Simulation summary

Formula	Symmetry	System	Theory	Remark	Result
Au(111) clean surface	-	reaction W(CO)6 → W(CO)5* + CO* (dissociative adsorption), 1.16 nm² simulation cell	rev-vdW-DF2//r²SCAN+rVV10	r2SCAN+rVV10 missed its lab check on barriers; a barrierless path may exist	activation barrier (from the adsorbed state) 0.82 eV; transition-state energy (relative to the separated reactants) 0.51 eV; reverse barrier 0.84 eV; overall barrier (largest rise from any state to a later one) 0.82 eV
amorphous oxide with a metal composition of In:Ga:Zn = 2:3:1	-	In atom (bonded to 5 O; 3.18 Å from the defect) at interstitial H (charge -1; as H on metal; nearest metals In at 1.8 Å, In at 2.1 Å, Ga at 2.7 Å, Ga at 2.8 Å and In at 3.2 Å)	HSE06 on r²SCAN geometries	such values missed their lab check, which had only other elements; a learned potential made the glass; the structure isn't a minimum in HSE06; usually not the lowest form at this charge; includes a lasting rearrangement of the glass	quadrupole coupling C_Q of ¹¹⁵In 267 MHz
4H-SiC	P63mc	P on C's site next to interstitial H, on the hexagonal site of C, net spin 0 μB at charge +2 and 1 μB at charge +1, in a metastable form at charge +2	HISS	one charge is never the lowest (negative U); the pair isn't bound at some charges; such values missed their lab check	relaxation energy (charge +2, from the geometry of charge +1) 2.07 eV
reaction Mo(CH2CHCH2)Cp(CO)2* → Mo(CH2CCH2)Cp(CO)2* + H* on Mo(111)	-	-	optB88-vdW//rev-vdW-DF2	this method puts whole depositions too far uphill	reaction energy (each species adsorbed separately) -0.52 eV
O vacancy with added H near the amorphous HfO2/amorphous Al2O3 interface	-	0.1 Å into the a-Al2O3 from interface 1	r2SCAN	one site in one model; the passivant doesn't stay bonded at the defect; the defect moves or rebonds away from this site; its depth differs with its charge; the same calculation in HSE06 missed its lab check	transition level above valence band of amorphous HfO2 (+3/+1) 2.88 eV
individual Li atom on a free-standing 1H-MoSe2 membrane with a hole of one Mo atom and the six Se atoms bonded to it	-	at the first-order saddle point of the penetration path	r²SCAN+rVV10	the top is a crossing of two electronic states	shortest Li-Se distance 3.24 Å
C54-TiSi2(111) surface step Si2Cl6(a) → SiCl2SiCl3(a) + Cl(a) (Si-terminated, 1.7 C6H6/nm² preadsorbed)	-	periodic surface cell of 1.82 square nanometres	r²SCAN+rVV10//rev-vdW-DF2	the same calculation in rev-vdW-DF2 missed its lab check on clean surfaces' barriers	activation barrier from the adsorbed reactant 0.41 eV; energy of the transition state relative to the gas-phase reactant -0.26 eV
gaseous SrS	-	name: strontium monosulfide	binary-encounter-Bethe (BEB) theory on Hartree-Fock orbitals with an ωB97M-V threshold	this method missed its lab check	peak total electron-impact ionization cross section 14.4 Å²
hydroxylated monoclinic ZrO2(-111), with 4.5 bridging OH per nm²	-	band of the Zr-O stretch of O bonded to Hf and Zr (mixed with the antisymmetric Zr-O stretch of O bonded to Hf and three Zr; one mode per cell) at the reacting site before the step O-HfCl3* + H2O → O-HfCl2(OH)* + HCl (earlier: HfCl4 binds at O-H and loses Cl as HCl), 1.3 nm² cell	PBEsol	not checked against measurements; less sure, as it couples to atoms that were held; rough, from few k-points	infrared intensity (per cell, summed over both in-plane directions) 420 km/mol
interstitial Mn in p-OSG (SiCOH), CH3/Si = 2/3	-	q = 0, cell-to-cell mean	r2SCAN	the glass is a bond-switching model	Bader charge of Mn (at the start of migration) 1.20 e; net spin moment (at the start of migration) 5 μB; distance from Mn to its nearest atom (at the start of migration) 1.68 Å; strain energy of the glass (at the start of migration) 5.19 eV
amorphous In-Ga oxide (In:Ga = 1:2)	-	O atom (bonded to 2 In and 1 Ga at 1.80 to 2.29 Å), defect-free, quenched sample 6	LAK on r²SCAN geometries	such values missed their lab check; a learned potential made the glass	quadrupole coupling C_Q of ¹⁷O -4.00 MHz
non-crystalline Ga-Zn oxide of metal composition Ga:Zn = 5:1	-	Ga atom (bonded to 4 O at 1.81 to 2.02 Å), defect-free, melt-quenched sample 8	r²SCAN with semicore states	such values missed their lab check; a learned potential made the glass	quadrupole coupling C_Q of ⁷¹Ga 42.4 MHz